Computed values

4H-silicon carbide, silicon vacancy defect paired with substitutional nitrogen on the carbon site, at the h site of C and the k site of Si, spin moment 1 μB in charge state -2 and 0 μB in charge state -3 | r2SCAN (remark: such values missed their lab check) | ΔE_rel at q = -2, initial geometry q = -3 0.30 eV | Huang–Rhys factor in charge state -2, starting from the geometry of charge state -3 4.1 | ħω_eff, charge state q = -2, along the -2/-3 configuration coordinate 64 meV | ΔE_rel at q = -3, initial geometry q = -2 0.35 eV | Huang–Rhys factor in charge state -3, starting from the geometry of charge state -2 4.5 | ħω_eff, charge state q = -3, along the -2/-3 configuration coordinate 70 meV